Calculated properties

formula & symmetry & theory & remark & result \\
\hline
triclinic La24InTi7O48 & P1 & hybrid DFT (HSE06) & the magnetic order is undecided & magnetic moment 0.01 μB/atom \\
Zn24Ga23SbO24N24 & Cm & hybrid DFT (HSE06) & - & calculated band gap with spin-orbit coupling 1.73 eV \\